Relaxed structures from a DFT study of interstitial Li at the As core of the 30° Shockley partial in GaAs (F-43m)

They can include metastable forms and reference structures, such as a clean host or a free molecule. Learned potentials proposed many of the starting structures, and made any amorphous part.

The defect in the dipole's cell (As288Ga288Li, charge +3), relaxed in r2SCAN:
577
Lattice="21.4436 -19.6645 0.9696 20.3312 19.6645 -0.8532 0 0 16.0337" pbc="T T T"
As 12.5 9.422 -0.362
Ga 28.724 10.216 -0.285
As 17.198 6.135 -0.186
As 24.153 6.12 -0.153
Ga 19.52 6.941 -0.153
Ga 26.46 6.931 -0.204
As 19.488 9.396 -0.168
As 26.426 9.384 -0.211
Ga 14.835 10.221 -0.236
Ga 21.805 10.203 -0.162
As 14.856 12.681 -0.208
Ga 24.112 13.47 -0.155
As 21.917 2.85 -0.071
Ga 17.274 3.684 -0.12
Ga 24.223 3.667 -0.096
As 21.803 12.661 -0.127
Ga 17.186 13.488 -0.138
As 24.131 15.928 -0.078
Ga 22.031 0.397 0.048
As 17.251 15.946 -0.049
Ga 19.579 16.776 -0.026
As 12.976 -0.459 0.139
Ga 15.227 0.41 0.055
Ga 26.865 -2.861 0.24
Ga 12.994 -2.924 0.292
As 29.295 -6.936 0.403
As 31.642 -3.59 0.397
Ga 10.73 -6.316 0.473
Ga 31.623 -6.071 0.496
As 10.759 -3.9 0.478
As 8.391 -7.013 0.596
Ga 6.094 -2.915 0.713
Ga 33.995 -2.814 0.859
As 6.13 -0.433 0.854
Ga 3.89 0.441 0.967
As 41.223 -0.423 1.1
Ga 38.932 0.412 1.164
Li 9.113 1.836 1.243
As 4.207 2.884 1.2
As 34.163 -0.372 1.288
Ga 6.552 3.705 1.267
As 6.636 6.153 1.371
Ga 34.49 3.745 1.506
As 34.53 6.186 1.543
Ga 8.977 6.941 1.565
Ga 11.33 10.256 1.619
As 11.457 2.834 1.679
As 32.193 2.987 1.68
As 13.692 6.14 1.721
Ga 29.911 6.991 1.675
As 29.893 9.43 1.696
As 9.589 -0.66 1.782
Ga 13.806 3.693 1.795
As 27.624 6.13 1.792
Ga 16.026 6.95 1.805
As 16.002 9.405 1.782
As 22.96 9.387 1.839
Ga 18.327 10.212 1.834
Ga 25.27 10.194 1.802
As 25.259 12.647 1.833
As 18.438 2.856 1.91
As 25.386 2.852 1.913
Ga 20.751 3.67 1.921
Ga 27.684 3.674 1.854
As 20.681 6.123 1.86
Ga 22.994 6.932 1.852
As 18.338 12.671 1.87
Ga 20.657 13.484 1.887
As 30.045 -0.415 1.957
Ga 25.525 0.399 2.012
As 20.706 15.943 1.973
Ga 23.021 16.77 1.955
As 16.283 -0.418 2.115
As 23.222 -0.421 2.051
Ga 11.793 0.383 2.082
Ga 18.583 0.407 2.071
As 18.729 -16.789 2.211
Ga 21.038 -15.953 2.173
As 21.047 -3.685 2.193
Ga 16.416 -2.872 2.219
Ga 23.361 -2.873 2.195
As 21.106 -13.5 2.255
Ga 16.5 -12.67 2.315
Ga 23.424 -12.678 2.262
As 16.505 -10.22 2.34
As 23.451 -10.224 2.292
Ga 18.814 -9.406 2.294
Ga 25.775 -9.412 2.334
As 18.793 -6.953 2.277
As 25.769 -6.957 2.308
Ga 21.105 -6.139 2.26
As 14.121 -3.708 2.311
As 28.053 -3.682 2.287
Ga 30.374 -2.827 2.324
Ga 14.159 -6.164 2.356
Ga 28.095 -6.137 2.38
Ga 9.554 -3.07 2.427
Ga 32.169 0.648 2.387
As 30.449 -10.252 2.485
Ga 11.878 -9.447 2.47
As 11.864 -7.003 2.499
As 32.793 -6.934 2.536
Ga 7.23 -6.216 2.616
As 7.237 -3.765 2.671
Ga 35.133 -6.152 2.755
As 35.189 -3.693 2.844
Ga 7.406 0.346 2.812
Ga 37.541 -2.893 2.931
As 2.827 -0.428 2.977
Ga 0.543 0.422 3.037
As 37.789 -0.438 3.15
Ga 35.503 0.364 3.256
As 7.771 2.811 3.276
As 35.617 2.852 3.465
Ga 10.187 3.601 3.632
As 10.162 6.078 3.595
Ga 33.381 6.985 3.565
As 12.494 9.406 3.649
Ga 31.088 3.842 3.693
As 31.053 6.256 3.684
Ga 12.497 6.934 3.704
Ga 28.738 10.216 3.72
As 28.845 2.855 3.846
As 17.192 6.127 3.826
Ga 26.467 6.943 3.801
As 19.489 9.394 3.841
As 26.432 9.395 3.797
Ga 14.827 10.219 3.775
Ga 21.806 10.205 3.847
As 14.845 12.683 3.804
As 14.935 2.852 3.852
As 21.921 2.852 3.935
Ga 17.265 3.674 3.896
Ga 24.225 3.668 3.911
As 24.161 6.122 3.854
Ga 19.515 6.938 3.857
As 21.812 12.663 3.88
Ga 17.175 13.486 3.875
Ga 24.125 13.475 3.855
As 24.169 15.937 3.93
Ga 22.066 0.4 4.045
Ga 28.917 0.374 3.982
As 17.232 15.945 3.971
Ga 19.557 16.773 3.989
As 19.77 -0.418 4.066
As 26.63 -0.425 4.06
Ga 15.067 0.406 4.09
As 22.181 -16.782 4.173
Ga 17.576 -15.963 4.229
Ga 24.506 -15.944 4.183
As 17.581 -3.691 4.221
As 24.534 -3.692 4.222
Ga 19.884 -2.871 4.188
As 12.74 -0.438 4.21
As 17.642 -13.505 4.304
As 24.581 -13.493 4.27
Ga 19.95 -12.681 4.266
Ga 26.91 -12.676 4.334
As 19.968 -10.225 4.296
Ga 22.284 -9.409 4.293
As 15.331 -6.966 4.345
As 22.269 -6.954 4.274
Ga 17.635 -6.145 4.283
Ga 24.59 -6.146 4.298
Ga 12.948 -2.89 4.303
Ga 26.853 -2.87 4.257
As 13.052 -10.244 4.443
As 26.951 -10.219 4.353
Ga 15.352 -9.415 4.355
As 29.299 -6.932 4.41
As 31.66 -3.587 4.401
Ga 29.285 -9.403 4.462
Ga 10.674 -6.156 4.493
Ga 31.629 -6.069 4.502
As 10.645 -3.672 4.517
As 8.384 -6.999 4.605
Ga 6.158 -2.935 4.732
Ga 34.037 -2.85 4.854
As 6.381 -0.468 4.872
Ga 4.064 0.417 4.947
Ga 32.252 0.644 4.871
As 41.151 -0.425 5.13
Ga 38.862 0.415 5.207
As 4.239 2.873 5.202
As 34.379 -0.438 5.284
Ga 6.572 3.695 5.3
As 6.647 6.148 5.365
Ga 34.51 3.75 5.484
As 32.229 2.968 5.644
As 34.538 6.189 5.551
Ga 8.988 6.937 5.563
Ga 11.328 10.257 5.626
As 11.391 2.783 5.72
As 13.679 6.116 5.735
Ga 29.906 6.999 5.713
As 29.891 9.436 5.716
Ga 13.73 3.656 5.819
Ga 27.676 3.679 5.832
As 27.619 6.134 5.8
Ga 16.013 6.938 5.813
As 15.997 9.396 5.788
As 22.96 9.385 5.847
Ga 18.323 10.206 5.841
Ga 25.269 10.19 5.812
As 25.255 12.641 5.848
As 18.442 2.857 5.918
As 25.379 2.852 5.922
Ga 20.755 3.67 5.928
As 20.683 6.123 5.867
Ga 22.996 6.931 5.857
As 18.34 12.665 5.874
Ga 20.659 13.482 5.891
As 30.243 -0.358 5.953
Ga 18.6 0.406 6.043
As 20.713 15.941 5.972
Ga 23.026 16.775 5.951
As 16.307 -0.422 6.064
As 23.195 -0.424 6.078
Ga 25.487 0.398 6.051
As 18.715 -16.787 6.223
Ga 21.028 -15.951 6.186
As 21.043 -3.687 6.207
Ga 16.416 -2.876 6.213
Ga 23.356 -2.875 6.207
As 21.102 -13.498 6.265
Ga 16.505 -12.667 6.322
Ga 23.419 -12.672 6.274
As 23.452 -10.218 6.3
Ga 18.815 -9.405 6.306
Ga 25.777 -9.404 6.345
As 18.791 -6.952 6.292
As 25.778 -6.947 6.316
Ga 14.164 -6.166 6.35
Ga 21.103 -6.14 6.273
As 14.122 -3.711 6.29
As 28.077 -3.661 6.291
Ga 30.403 -2.79 6.322
Ga 11.626 0.381 6.28
As 16.507 -10.218 6.353
Ga 11.879 -9.451 6.446
As 11.868 -7.009 6.443
Ga 28.106 -6.122 6.387
As 30.451 -10.256 6.49
As 32.789 -6.934 6.546
Ga 7.228 -6.227 6.637
Ga 9.52 -3.015 6.634
As 7.225 -3.786 6.723
Ga 35.128 -6.151 6.775
As 35.174 -3.691 6.88
As 2.861 -0.42 6.924
Ga 37.521 -2.881 6.952
Ga 0.573 0.423 6.996
Ga 7.355 0.436 6.972
As 37.705 -0.42 7.206
As 9.517 -0.62 7.26
Ga 35.407 0.439 7.344
As 7.761 2.854 7.294
As 35.599 2.897 7.485
Ga 10.152 3.614 7.631
As 10.156 6.089 7.605
Ga 33.374 6.99 7.572
Ga 31.09 3.724 7.68
As 31.073 6.176 7.682
Ga 12.491 6.939 7.709
As 12.494 9.41 7.656
Ga 28.725 10.216 7.732
As 28.818 2.879 7.844
As 17.197 6.134 7.832
Ga 26.46 6.931 7.813
As 19.488 9.395 7.849
As 26.427 9.383 7.807
Ga 14.829 10.215 7.782
As 14.854 12.676 7.809
Ga 29.003 0.435 7.917
As 21.917 2.85 7.946
As 14.952 2.853 7.851
Ga 17.266 3.683 7.899
Ga 24.223 3.667 7.921
As 24.153 6.12 7.864
Ga 19.518 6.941 7.864
Ga 21.804 10.203 7.855
As 21.803 12.661 7.89
Ga 17.183 13.485 7.879
Ga 24.113 13.471 7.863
As 24.134 15.928 7.94
As 26.702 -0.412 8.036
As 17.249 15.944 7.968
Ga 19.577 16.775 7.992
As 19.727 -0.416 8.084
Ga 15.218 0.414 8.072
Ga 22.031 0.397 8.065
As 22.188 -16.782 8.172
Ga 17.575 -15.958 8.245
Ga 24.514 -15.949 8.184
As 17.564 -3.686 8.231
As 24.544 -3.685 8.228
Ga 19.871 -2.869 8.198
As 12.972 -0.458 8.163
As 17.64 -13.501 8.316
As 24.586 -13.496 8.27
Ga 19.95 -12.68 8.278
Ga 26.918 -12.688 8.337
As 19.971 -10.224 8.305
Ga 22.287 -9.407 8.302
As 22.275 -6.952 8.282
Ga 17.623 -6.141 8.294
Ga 24.596 -6.14 8.305
Ga 12.989 -2.921 8.309
Ga 26.864 -2.861 8.257
As 26.952 -10.227 8.358
Ga 15.34 -9.414 8.365
As 15.315 -6.96 8.357
As 29.295 -6.936 8.419
As 31.642 -3.59 8.413
As 13.032 -10.225 8.452
Ga 29.284 -9.408 8.467
Ga 10.73 -6.312 8.491
Ga 31.623 -6.071 8.513
As 10.759 -3.9 8.498
As 8.394 -7.015 8.615
Ga 6.096 -2.908 8.739
Ga 33.995 -2.814 8.876
As 6.135 -0.432 8.886
Ga 3.899 0.446 8.987
As 41.22 -0.424 9.119
Ga 38.93 0.412 9.182
As 4.216 2.887 9.22
As 34.163 -0.372 9.305
Ga 6.573 3.696 9.283
As 6.636 6.149 9.386
Ga 34.49 3.745 9.523
As 34.53 6.186 9.56
Ga 8.98 6.939 9.57
Ga 11.328 10.256 9.633
As 11.431 2.81 9.692
As 32.193 2.987 9.697
As 13.692 6.134 9.736
Ga 29.911 6.99 9.692
As 29.894 9.429 9.713
As 9.585 -0.625 9.786
Ga 13.748 3.679 9.811
As 27.624 6.13 9.809
Ga 16.021 6.947 9.821
As 16.001 9.404 9.799
Ga 25.271 10.196 9.819
As 25.262 12.649 9.849
As 18.438 2.857 9.926
As 25.386 2.852 9.93
Ga 20.751 3.67 9.937
Ga 27.685 3.674 9.87
As 20.681 6.123 9.876
Ga 22.994 6.933 9.868
As 22.961 9.388 9.856
Ga 18.326 10.212 9.85
As 18.338 12.671 9.887
Ga 20.657 13.484 9.904
As 30.044 -0.415 9.973
Ga 25.525 0.399 10.029
As 20.707 15.943 9.99
Ga 23.022 16.772 9.971
As 16.28 -0.416 10.131
As 23.222 -0.421 10.067
Ga 11.766 0.397 10.093
Ga 18.58 0.407 10.088
As 18.729 -16.789 10.228
Ga 21.038 -15.954 10.19
As 21.046 -3.685 10.21
Ga 16.413 -2.87 10.236
Ga 23.36 -2.873 10.212
As 21.107 -13.5 10.272
Ga 16.5 -12.67 10.332
Ga 23.425 -12.679 10.279
As 23.451 -10.225 10.309
Ga 18.814 -9.406 10.311
As 18.792 -6.952 10.294
As 25.769 -6.957 10.325
Ga 21.105 -6.139 10.277
As 14.119 -3.705 10.327
As 28.053 -3.681 10.303
Ga 30.373 -2.826 10.34
As 16.505 -10.22 10.357
Ga 25.775 -9.412 10.351
Ga 14.158 -6.162 10.373
Ga 28.094 -6.135 10.395
Ga 9.556 -3.015 10.427
Ga 32.169 0.648 10.404
As 30.449 -10.254 10.499
Ga 11.878 -9.447 10.487
As 11.864 -7.003 10.515
As 32.792 -6.934 10.552
Ga 7.233 -6.208 10.632
As 7.251 -3.761 10.687
Ga 35.133 -6.152 10.771
Ga 7.497 0.412 10.762
As 35.189 -3.693 10.861
Ga 37.541 -2.893 10.948
As 2.829 -0.426 10.992
Ga 0.545 0.422 11.054
As 37.788 -0.438 11.167
Ga 35.502 0.364 11.273
As 7.801 2.827 11.267
As 35.617 2.852 11.482
Ga 10.172 3.601 11.606
As 10.167 6.081 11.604
Ga 33.381 6.986 11.582
Ga 31.088 3.842 11.71
As 31.053 6.256 11.701
Ga 12.497 6.938 11.711
As 12.496 9.41 11.664
Ga 28.738 10.216 11.737
As 17.193 6.128 11.84
Ga 26.467 6.943 11.818
As 26.433 9.395 11.813
Ga 14.828 10.221 11.79
As 14.846 12.684 11.82
As 14.937 2.854 11.855
As 28.845 2.855 11.863
Ga 17.263 3.673 11.909
Ga 24.225 3.668 11.928
As 24.161 6.122 11.87
Ga 19.515 6.939 11.873
As 19.49 9.395 11.856
Ga 21.807 10.207 11.863
As 21.815 12.667 11.896
Ga 17.176 13.487 11.892
Ga 24.129 13.482 11.869
As 24.178 15.944 11.944
Ga 28.917 0.374 11.999
As 21.921 2.852 11.952
As 17.232 15.946 11.988
Ga 19.558 16.773 12.005
As 19.77 -0.418 12.082
As 26.63 -0.425 12.077
Ga 15.063 0.41 12.105
Ga 22.066 0.4 12.062
As 22.181 -16.782 12.19
Ga 17.576 -15.963 12.246
Ga 24.506 -15.946 12.196
As 17.58 -3.691 12.237
As 24.534 -3.692 12.239
Ga 19.884 -2.871 12.205
As 12.736 -0.436 12.214
As 17.642 -13.505 12.321
As 24.582 -13.494 12.287
Ga 19.95 -12.681 12.283
Ga 26.912 -12.678 12.346
As 19.968 -10.225 12.313
Ga 22.284 -9.409 12.309
As 22.269 -6.954 12.291
Ga 17.635 -6.144 12.3
Ga 24.59 -6.146 12.314
Ga 12.944 -2.887 12.32
Ga 26.853 -2.87 12.273
As 26.951 -10.22 12.369
Ga 15.352 -9.415 12.372
As 15.33 -6.965 12.362
As 29.298 -6.929 12.425
As 31.659 -3.586 12.417
As 13.052 -10.243 12.46
Ga 29.283 -9.399 12.473
Ga 10.672 -6.151 12.506
Ga 31.629 -6.068 12.517
As 10.641 -3.667 12.516
As 8.385 -6.998 12.62
Ga 6.167 -2.911 12.736
As 6.408 -0.44 12.829
Ga 34.037 -2.85 12.87
Ga 32.252 0.644 12.887
Ga 4.082 0.416 12.954
As 41.151 -0.425 13.146
Ga 38.862 0.415 13.224
As 4.239 2.872 13.219
Ga 6.574 3.693 13.233
As 34.379 -0.437 13.302
As 6.647 6.146 13.382
Ga 34.51 3.75 13.501
As 34.538 6.189 13.568
Ga 8.983 6.953 13.553
Ga 11.33 10.261 13.638
As 11.406 2.784 13.698
As 32.229 2.968 13.661
As 13.684 6.12 13.745
Ga 29.906 6.999 13.73
As 29.891 9.437 13.733
Ga 13.743 3.66 13.82
Ga 27.676 3.679 13.849
As 27.619 6.134 13.817
Ga 16.017 6.94 13.827
As 15.999 9.398 13.804
Ga 25.27 10.191 13.828
As 18.444 2.857 13.931
As 25.379 2.852 13.939
Ga 20.756 3.67 13.945
As 20.683 6.123 13.883
Ga 22.996 6.932 13.873
As 22.96 9.386 13.863
Ga 18.326 10.208 13.857
As 25.255 12.643 13.863
As 18.341 12.666 13.89
Ga 20.66 13.483 13.906
As 30.243 -0.358 13.97
As 20.715 15.943 13.987
Ga 23.029 16.776 13.963
As 16.307 -0.423 14.077
As 23.195 -0.424 14.094
Ga 18.6 0.406 14.06
Ga 25.487 0.398 14.068
As 18.714 -16.787 14.24
Ga 21.027 -15.951 14.201
As 21.043 -3.687 14.224
Ga 16.416 -2.876 14.23
Ga 23.356 -2.875 14.224
As 21.102 -13.497 14.282
Ga 16.505 -12.667 14.338
Ga 23.42 -12.671 14.288
As 23.452 -10.218 14.317
Ga 18.815 -9.405 14.323
As 18.791 -6.952 14.308
As 25.778 -6.947 14.333
Ga 21.103 -6.141 14.289
As 14.121 -3.711 14.305
As 28.077 -3.662 14.308
Ga 30.403 -2.79 14.339
Ga 11.636 0.384 14.287
As 16.507 -10.218 14.37
Ga 25.778 -9.405 14.361
Ga 14.164 -6.166 14.367
Ga 28.106 -6.123 14.403
As 30.449 -10.244 14.502
Ga 11.878 -9.45 14.462
As 11.867 -7.006 14.457
As 32.79 -6.931 14.562
Ga 7.227 -6.224 14.649
Ga 9.523 -3.03 14.637
As 7.223 -3.78 14.73
Ga 35.129 -6.149 14.791
As 35.174 -3.69 14.896
As 2.867 -0.419 14.93
Ga 7.343 0.427 14.949
Ga 37.521 -2.88 14.969
Ga 0.577 0.423 15.009
As 37.705 -0.419 15.223
As 9.517 -0.623 15.273
As 7.761 2.881 15.289
Ga 35.407 0.439 15.361
As 35.599 2.897 15.502
Ga 10.202 3.71 15.563
As 10.162 6.148 15.611
Ga 33.374 6.99 15.589
Ga 31.09 3.724 15.697
As 31.073 6.175 15.699
Ga 12.512 6.956 15.718
Ga 29.003 0.435 15.934
As 14.959 2.849 15.857
As 28.817 2.879 15.861
As 19.727 -0.417 16.1
As 26.702 -0.413 16.053
As 22.188 -16.782 16.188
Ga 24.512 -15.946 16.195
As 17.565 -3.686 16.247
As 24.544 -3.685 16.245
Ga 19.871 -2.869 16.214
Ga 17.575 -15.958 16.262
As 17.64 -13.501 16.333
As 24.585 -13.495 16.287
Ga 19.95 -12.68 16.294
As 19.971 -10.224 16.322
Ga 22.287 -9.407 16.319
As 22.275 -6.952 16.299
Ga 17.623 -6.142 16.31
Ga 24.596 -6.14 16.321
Ga 26.917 -12.689 16.35
As 26.952 -10.228 16.375
Ga 15.34 -9.415 16.381
As 15.315 -6.961 16.373
As 13.031 -10.224 16.468
Ga 29.283 -9.407 16.484
